First-principles data

## ordered Mg0.2Zn0.8Se (P3m1)
G0W0 with the Wannier-Mott model (from r²SCAN) results
remark: with the binding by the Wannier-Mott model
calculated G0W0+BSE optical gap: 2.78 eV
lowest direct exciton energy (G0W0+BSE): 2.78 eV

## KSmB12 (Fm-3m)
PBEsol results
remark: 4f moments left out
magnetization M: 0.00 μB per atom

## Cd3Te2S (P3m1)
HSE06+D3 results
calculated band gap: 1.05 eV

## ScSb3Te6 (P21/m)
HSE06+D3 results
calculated band gap: 0.38 eV

## (110)-oriented BaPtGaSn2 surface (I4mm)
r2SCAN results
surface energy σ: 0.86 J/m²

## In5PbSb3Te (P1)
r²SCAN+rVV10 results
cell volume per atom: 35.7 Å³/atom

## (21-34)-oriented Th3UN6 surface (R-3)
r2SCAN results
surface energy σ: 1.23 J/m²

## (100)-oriented Mg2HgSe3 surface (Cmc2_1)
r2SCAN results
surface energy σ: 0.33 J/m²

## Cu2GeTeS2 (Imm2)
r²SCAN+rVV10 results
calculated density: 5.27 g cm⁻³
signed distance to the hull of all other phases (positive above): 25 meV atom⁻¹
atomization energy per atom: 3.79 eV per atom

## (011)-oriented MnP-type RhSi surface
r2SCAN results
surface energy σ: 1.58 J/m²

## alpha2-Au3Zn
G0W0 from r²SCAN results
excited-electron lifetime at 2 eV from one-shot GW: 18.2 fs
mean free path for inelastic scattering of 2 eV electrons at the G0W0 level: 20.1 nm
mean free path for inelastic scattering of 5 eV electrons at the G0W0 level: 3.6 nm
quasihole lifetime at 2 eV from one-shot GW: 24.1 fs
hot-hole inelastic mean free path λ_h at 2 eV from one-shot GW: 15.0 nm

## HfTaPd6 (P63/mmc)
r2SCAN results
magnetization M: 0.00 μB per atom